Computed values

Task: estimate the optB88-vdW on rev-vdW-DF2 geometries result for an ordered monolayer of the sulfonic acid C10H5F17O3S (R-SO3H → RSO3* + H*, R = 1H,1H,2H,2H-perfluorodecyl, H* on a surface anion) on adsorbate-free rutile-type SnO2(110) (1.86 molecules/nm², 2 per cell) (remark: not checked against measurements; sensitive to the slab's thickness).
Answer: energy of reaction per attached molecule starting from the unfunctionalised substrate and the gas (negative if downhill) -4.17 eV

Q: What does BEEF-vdW on rev-vdW-DF2 geometries give for an ordered monolayer of the alkene C9H10 (Si-H* + R-CH=CH2 → Si-CH2CH2R*, R = benzyl) on (111) face of Si with one Si–H bond per top-layer atom (3.91 molecules/nm², 2 per cell) (remark: not checked against measurements)?
A: The energy of reaction per attached molecule starting from the unfunctionalised substrate and the gas (negative if downhill) is -1.44 eV.